- dried amorphous SiO2, with strained, exposed Si and 1.4 free OH per nm², reaction C4H9S* → C4H8 + SH* at a full inhibitor layer of butanethiol (bound by BuSH → C4H9S* + H*; 0.7 per nm²), 1.45 nm² cell: transition-state theory on r2SCAN+rVV10 (remark: this method missed its lab check on layers' densities and losses; one patch of a glass that a learned potential made; the slab has a lower form) log10 of the net rate per site in s⁻¹, ignoring competing reactions (150 °C) -13.6, log10 of the net rate per site in s⁻¹, ignoring competing reactions (250 °C) -8.2, log10 of the net rate per site in s⁻¹, ignoring competing reactions (350 °C) -4.6, log10 of the net rate per site in s⁻¹, ignoring competing reactions (450 °C) -1.9
- amorphous Al2O3 with 7.2 OH per nm², reaction O-[C3H9Si]* + GaCl3 → O-GaCl2* + [C3H9Si]Cl at a full inhibitor layer of (dimethylamino)trimethylsilane (bound by SiMe3(NMe2) + H* → SiC3H9* + C2H7N; 2.7 per nm²), 1.11 nm² cell, gas at 10 Pa: transition-state theory on rev-vdW-DF2//r2SCAN+rVV10 (remark: not checked against measurements; one patch of a glass that a learned potential made; the slab has a lower form; with estimated vibrations) log10 of the net rate per site in s⁻¹, ignoring competing reactions (150 °C) -5.9, log10 of the net rate per site in s⁻¹, ignoring competing reactions (250 °C) -5.0, log10 of the net rate per site in s⁻¹, ignoring competing reactions (350 °C) -4.3